| Crystal | Symmetry | Case | Theory | Calculated band gap [eV] | experiment |
|---|---|---|---|---|---|
| tetragonal cerium disilicide | I4_1/amd, No. 141 | (110) face, thickness t = 8.6 Å | BEEF-vdW | 0.00 | bulk CeSi2 (ThSi2 type, I41/amd): band gap = 0 eV (a metal, no gap) |
| Al4SeS3Te2 | Cm | - | DFT (r2SCAN) | 3.08 | - |